First-principles data

| compound | case | theory | remark | adsorption energy for molecular (undissociated) adsorption, negative if favourable [eV] |
|---|---|---|---|---|
| non-crystalline SiO2 with 4.1 surface OH groups per square nanometer | bis(2,4-dimethylpentadienyl)ruthenium adsorbed on a full inhibitor layer of (dimethylamino)trimethylsilane (bound by SiMe3(NMe2) + H* → SiC3H9* + C2H7N; 2.8 per nm²), less one molecule per cell,, 1.45 nm² surface unit cell | optB88-vdW//r²SCAN+rVV10 | not checked against measurements; one patch of a glass that a learned potential made; the slab has a lower form | -1.01 |